DFT results

According to PBE0-D3(BJ), gaseous Si(CH3)3(OC(CF3)(CHC(CF3)(O))) has a longest C-O bond length of 1.30 Å, a minimum C–C bond length of 1.350 Å, a longest carbon-carbon bond length of 1.55 Å, a nearest-neighbour C–F distance of 1.320 Å and a longest C-F bond length of 1.34 Å.